the gas-phase dissociative electron attachment e⁻ + MgCp2 → MgCp + Cp⁻
functional: r2SCAN-D4//ωB97X-D3(BJ)
remark: not checked against measurements
thermochemical onset at 0 K: 1.62 eV

the gas-phase dissociative electron attachment e⁻ + HfCl4(OMe2) → HfCl3(OMe2)⁻ + Cl
functional: ωB97M-V//ωB97X-D3(BJ)
remark: not checked against measurements
thermochemical onset at 0 K: 4.33 eV

dissociative electron ionisation of isolated TiF₃(NH₃) (products: TiF₃, NH₃⁺, 2 e⁻)
functional: B2GP-PLYP-D3(BJ)//ωB97X-D3(BJ)
remark: not checked against measurements
thermochemical onset at 0 K: 11.09 eV

free-electron capture by gas-phase HOCH₂CH₂OH with loss of neutral CH₂OH to form CH₂OH⁻, parent molecule: ethylene glycol
functional: B2GP-PLYP-D3(BJ)//ωB97X-D3(BJ)
remark: not checked against measurements
thermochemical onset at 0 K: 3.80 eV

the gas-phase dissociative electron attachment e⁻ + GeMe2Et → GeMe2 + C2H5⁻
functional: CCSD(T)//ωB97X-D3(BJ)
remark: not checked against measurements; a structure keeps a stray imaginary mode
thermochemical onset at 0 K: 2.15 eV

gas-phase dissociative ionization e⁻ + SiCl2(NEtMe) → SiCl2 + NEtMe⁺ (rearranged) + 2 e⁻
functional: PBE0-D3(BJ)//ωB97X-D3(BJ)
remark: not checked against measurements
thermochemical onset at 0 K: 7.58 eV

dissociative electron ionisation of isolated Si(OH)₂ (products: Si(OH), OH⁺, 2 e⁻)
functional: PBE0-D3(BJ)//ωB97X-D3(BJ)
remark: not checked against measurements
thermochemical onset at 0 K: 18.13 eV

gas-phase dissociative ionization e⁻ + Te(iPr)F → TeF⁺ + iPr + 2 e⁻
functional: CCSD(T)//ωB97X-D3(BJ)
remark: not checked against measurements
thermochemical onset at 0 K: 11.30 eV

the gas-phase ion-pair formation e⁻ + Sn(nBu)Cl3 → Sn(nBu)Cl2⁺ + Cl⁻ + e⁻
functional: r2SCAN-D4//ωB97X-D3(BJ)
remark: not checked against measurements
thermochemical onset at 0 K: 7.46 eV

gas-phase dissociative electron attachment e⁻ + SiMe2(OSiMe3) → SiMe(OSiMe3) + CH3⁻
functional: ωB97M-V//ωB97X-D3(BJ)
remark: not checked against measurements
thermochemical onset at 0 K: 2.13 eV

gas-phase dissociative ionization e⁻ + Htfac → tfac + H⁺ + 2 e⁻, parent molecule: trifluoroacetylacetone (enol), tfac: the neutral radical of the trifluoroacetylacetonato ligand
functional: ωB97M-V//ωB97X-D3(BJ)
thermochemical onset at 0 K: 17.51 eV

gas-phase dissociative ionization e⁻ + Zr(MeCp)2Me(OMe) → Zr(MeCp)2Me⁺ + OCH3 + 2 e⁻
functional: B2GP-PLYP-D3(BJ)//ωB97X-D3(BJ)
remark: not checked against measurements
thermochemical onset at 0 K: 9.98 eV

the gas-phase ion-pair formation e⁻ + MoCl2(OEt) → MoCl2⁻ + OEt⁺ (rearranged) + e⁻
functional: PBE0-D3(BJ)//ωB97X-D3(BJ)
remark: not checked against measurements
thermochemical onset at 0 K: 7.76 eV

ionizing collision of an electron with a free IrBr₄ molecule producing IrBr₃ + Br⁺ + 2e
functional: r2SCAN-D4//ωB97X-D3(BJ)
remark: not checked against measurements; a ground state's spin is unsure
thermochemical onset at 0 K: 13.90 eV

ion-pair production in the gas phase (e + PtCl(CO) → Pt(CO)⁺ + Cl⁻ + e)
functional: ωB97M-V//ωB97X-D3(BJ)
remark: not checked against measurements
thermochemical onset at 0 K: 8.61 eV

gas-phase dissociative electron attachment e⁻ + SH(NEtMe) → S(NEtMe)⁻ + H
functional: r2SCAN-D4//ωB97X-D3(BJ)
remark: not checked against measurements
thermochemical onset at 0 K: 1.66 eV

the gas-phase dissociative electron attachment e⁻ + BCl(NEtMe) → BCl⁻ + NEtMe
functional: CCSD(T)//ωB97X-D3(BJ)
remark: not checked against measurements
thermochemical onset at 0 K: 3.67 eV

OH⁻ formation from gaseous CF₃OH by electron-induced ion-pair dissociation, leaving CF₃⁺, parent molecule: trifluoromethanol
functional: B2GP-PLYP-D3(BJ)//ωB97X-D3(BJ)
remark: not checked against measurements
thermochemical onset at 0 K: 12.08 eV

the gas-phase dissociative ionization e⁻ + VMe3 → VMe2⁺ (rearranged) + CH3 + 2 e⁻
functional: PBE0-D3(BJ)//ωB97X-D3(BJ)
remark: not checked against measurements
thermochemical onset at 0 K: 8.67 eV

the gas-phase ion-pair formation e⁻ + SiCl3(NHMe) → SiCl3⁻ + NHMe⁺ (rearranged) + e⁻
functional: ωB97M-V//ωB97X-D3(BJ)
remark: not checked against measurements
thermochemical onset at 0 K: 7.41 eV

gas-phase dissociative ionization e⁻ + Rh(Me-amd)(CO)2 → Rh(CO)2⁺ + Me-amd + 2 e⁻, Me-amd: N,N'-dimethylacetamidinato
functional: r2SCAN-D4//ωB97X-D3(BJ)
remark: not checked against measurements; a ground state's spin is unsure
thermochemical onset at 0 K: 11.82 eV

fragmentation of gaseous RhO(OH) into RhO and OH⁻ upon electron capture
functional: CCSD(T)//ωB97X-D3(BJ)
remark: not checked against measurements; some of this molecule's thresholds have a large triples correction
thermochemical onset at 0 K: 1.46 eV

gas-phase dissociative ionization e⁻ + TiF4(SMe2) → TiF4 + Me2S⁺ + 2 e⁻
functional: r2SCAN-D4//ωB97X-D3(BJ)
remark: not checked against measurements
thermochemical onset at 0 K: 8.96 eV

the gas-phase ion-pair formation e⁻ + Rh(chd) → Rh⁻ + chd⁺ + e⁻, chd: 1,3-cyclohexadiene
functional: ωB97M-V//ωB97X-D3(BJ)
remark: not checked against measurements; an atom's spin-orbit lowering may be too small
thermochemical onset at 0 K: 8.92 eV

dissociative ionization of gaseous MnS by electron impact to form Mn⁺ + S + 2 e⁻
functional: ωB97M-V//ωB97X-D3(BJ)
remark: not checked against measurements
thermochemical onset at 0 K: 10.28 eV

the gas-phase dissociative ionization e⁻ + Te(OH)(OEt) → Te(OEt) + OH⁺ + 2 e⁻
functional: CCSD(T)//ωB97X-D3(BJ)
remark: not checked against measurements
thermochemical onset at 0 K: 15.84 eV

electron-impact cracking of Rh(SiH₃)(CO)₂ gas to Rh(SiH₃)(CO)⁺ + CO + 2e⁻
functional: ωB97M-V//ωB97X-D3(BJ)
remark: not checked against measurements
thermochemical onset at 0 K: 9.06 eV

gas-phase dissociative ionization e⁻ + GeCpCl3 → GeCpCl2 + Cl⁺ + 2 e⁻
functional: r2SCAN-D4//ωB97X-D3(BJ)
remark: not checked against measurements
thermochemical onset at 0 K: 16.85 eV

gas-phase ion-pair process e + Si₂Cl₆ → SiCl₃⁺ + SiCl₃⁻ + e
functional: PBE0-D3(BJ)//ωB97X-D3(BJ)
remark: not checked against measurements
thermochemical onset at 0 K: 8.34 eV

gas-phase ion-pair formation e⁻ + CuCl(SMe2) → Cu(SMe2)⁺ + Cl⁻ + e⁻
functional: r2SCAN-D4//ωB97X-D3(BJ)
remark: not checked against measurements
thermochemical onset at 0 K: 7.31 eV

O₂CH⁻ formation from gaseous Pd(O₂CH)₂ by electron-induced ion-pair dissociation, leaving Pd(O₂CH)⁺
functional: B2GP-PLYP-D3(BJ)//ωB97X-D3(BJ)
remark: not checked against measurements; spin-contaminated
thermochemical onset at 0 K: 9.05 eV

free-electron capture by gas-phase C₄H₂ with loss of neutral C₂H to form C₂H⁻, parent molecule: butadiyne
functional: CCSD(T)//ωB97X-D3(BJ)
remark: not checked against measurements
thermochemical onset at 0 K: 3.95 eV